Zr2Br3ClI4 (P1); r²SCAN+D3(BJ); mean atomic volume 36.4 Å³ per atom
stannite Cu2HgSiTe4 (I-42m), (100) surface, 9.1 Å film; HSE12; electron affinity 4.70 eV
Mg8La (I4/mmm), (110) surface plane, 20.3 Å slab; SevenNet-0 (machine-learned potential); surface energy 0.56 J/m2
ordered In0.5Al0.5S (C2/m); rMS-RPBEl; density of states within about 0.4 eV of the Fermi energy 0.063 states/eV per atom